Calculated properties

When NiIrZrSi₂ (space group I4̄m2) is calculated with PBEsol+SOC, the D(E) averaged from about 0.2 eV below to about 0.2 eV above EF is 0.555 states/eV per atom.
We ran HSE06 on YSc2Al6 (space group P6/mmm) and found that its D(E) averaged from about 0.2 eV below to about 0.2 eV above EF is 0.325 states/eV per atom, its Voigt–Reuss–Hill shear modulus is 68.50 GPa, its Young's modulus E in the Hill approximation is 161.3 GPa, its elastic tensor component C11 is 192.2 GPa, its elastic tensor component C12 is 48.03 GPa and its elastic tensor component C13 is 44.61 GPa.
We ran PBEsol on Cu₃Ru (space group I4/mmm) and found that its D(E) averaged from about 0.2 eV below to about 0.2 eV above EF is 1.164 states/eV per atom, its average band velocity magnitude at EF is 1.637 10⁵ m/s, its Voigt–Reuss–Hill shear modulus is 69.73 GPa, its Young's modulus E in the Hill approximation is 187.8 GPa, its elastic tensor component C11 is 252.8 GPa and its elastic tensor component C12 is 178.8 GPa.
We ran optPBE-vdW on CuSrO₂ (space group P4/mmm) (in the unit cell of SrAgO₂) and found that its D(E) averaged from about 0.2 eV below to about 0.2 eV above EF is 0.395 states/eV per atom and its average band velocity magnitude at EF is 3.700 10⁵ m/s.
We ran PBEsol on ZrSi2-type hafnium digermanide and found that its D(E) averaged from about 0.2 eV below to about 0.2 eV above EF is 0.266 states/eV per atom.
When chromium gallium carbide (Cr₂GaC) (space group C2/m) is calculated with OFR2, the D(E) averaged from about 0.2 eV below to about 0.2 eV above EF is 0.970 states/eV per atom, the average band velocity magnitude at EF is 1.653 10⁵ m/s, the spin polarization near the Fermi level is 53.45 % and the highest spin moment of any atom is 1.895 Bohr magnetons.
We ran r2SCAN-L on Pd₂SrSiP (space group I4mm) (in the unit cell of SrPd₂GeP) and found that its D(E) averaged from about 0.2 eV below to about 0.2 eV above EF is 0.457 states/eV per atom.
We ran PBEsol on NiIrBa₂O₆ (space group Fm3̄m) (+2% biaxial strain parallel to (001)) (remark: doubtful: two programs disagree under PBEsol) and found that its D(E) averaged from about 0.2 eV below to about 0.2 eV above EF is 0.351 states/eV per atom, its strain-induced change in total energy is 6.375 meV atom⁻¹ and its average in-plane normal stress (+ tensile, − compressive) is 3.672 GPa.
We ran r²SCAN on CdGa (space group P-6m2) (on the lattice of MgGa) and found that its D(E) averaged from about 0.2 eV below to about 0.2 eV above EF is 0.372 states/eV per atom, its isotropically averaged Drude plasma energy is 10.68 eV, its bare in-plane plasma frequency ωp,ab is 10.72 eV, its Drude plasma frequency for light polarized along c is 10.59 eV, its direction-averaged ρλ is 6.574 10⁻¹⁶ Ω m² and its basal-plane ρλ is 6.572 10⁻¹⁶ Ω m².
When Sn₂Au₂InPd (space group R3m) is calculated with HSE06, the D(E) averaged from about 0.2 eV below to about 0.2 eV above EF is 0.342 states/eV per atom.
When SiGe (space group R3) (under 5 GPa) is calculated with GAM, the D(E) averaged from about 0.2 eV below to about 0.2 eV above EF is 0.093 states/eV per atom.
When GaAuCa₄ (space group P4/mmm) (in the unit cell of Sr₄AuGa) is calculated with PBEsol, the D(E) averaged from about 0.2 eV below to about 0.2 eV above EF is 0.757 states/eV per atom, the isotropically averaged Drude plasma energy is 3.644 eV, the bare in-plane plasma frequency ωp,ab is 3.847 eV, the Drude plasma frequency for light polarized along c is 3.199 eV, the direction-averaged ρλ is 21.39 10⁻¹⁶ Ω m² and the basal-plane ρλ is 18.89 10⁻¹⁶ Ω m².
We ran r²SCAN on Mo₄W₅ (space group I4/mmm) (-1% biaxial strain parallel to (100)) and found that its D(E) averaged from about 0.2 eV below to about 0.2 eV above EF is 0.456 states/eV per atom, its strain-induced change in total energy is 6.004 meV atom⁻¹ and its average in-plane normal stress (+ tensile, − compressive) is -6.147 GPa.
We ran HSE12 on Cu₆BSn₂ (space group Fm3̄m) (remark: doubtful) and found that its D(E) averaged from about 0.2 eV below to about 0.2 eV above EF is 0.266 states/eV per atom.
We ran HSE12 on PdMoV₂ (space group P4/nmm) and found that its D(E) averaged from about 0.2 eV below to about 0.2 eV above EF is 0.402 states/eV per atom.
When B20 nickel monosilicide (space group P2₁3) is calculated with r²SCAN, the D(E) averaged from about 0.2 eV below to about 0.2 eV above EF is 0.313 states/eV per atom.
We ran r²SCAN on AgZn4Al2 (space group C2/m) (remark: doubtful) and found that its D(E) averaged from about 0.2 eV below to about 0.2 eV above EF is 0.327 states/eV per atom.
We ran r2SCAN+SOC on Nb2Ga (space group I4/mmm) and found that its D(E) averaged from about 0.2 eV below to about 0.2 eV above EF is 0.933 states/eV per atom and its average band velocity magnitude at EF is 2.836 10⁵ m/s.
When Mo₅Nb₂Ta (space group I4/mmm) (-1.5% biaxial strain parallel to (001)) is calculated with HSE12+SOC, the D(E) averaged from about 0.2 eV below to about 0.2 eV above EF is 0.408 states/eV per atom, the strain-induced change in total energy is 12.08 meV atom⁻¹ and the average in-plane normal stress (+ tensile, − compressive) is -8.174 GPa.
When Hf3TiCN3 (space group P4mm) is calculated with r2SCAN+SOC, the D(E) averaged from about 0.2 eV below to about 0.2 eV above EF is 0.309 states/eV per atom.
When Ag₂Ti (space group P6/mmm) is calculated with OFR2, the D(E) averaged from about 0.2 eV below to about 0.2 eV above EF is 0.844 states/eV per atom and the average band velocity magnitude at EF is 3.806 10⁵ m/s.
We ran mBEEF on VMo (space group Cmm2) (on the lattice of NbMo) and found that its D(E) averaged from about 0.2 eV below to about 0.2 eV above EF is 1.118 states/eV per atom.
We ran rMS-RPBEl on TiHfWO₆ (space group P312) and found that its D(E) averaged from about 0.2 eV below to about 0.2 eV above EF is 0.304 states/eV per atom, its spin polarization near the Fermi level is 98.28 % and its highest spin moment of any atom is 1.123 Bohr magnetons.
We ran OFR2 on CdBaGe (space group P6₃/mmc) (in the unit cell of BaAuGe) and found that its D(E) averaged from about 0.2 eV below to about 0.2 eV above EF is 0.297 states/eV per atom.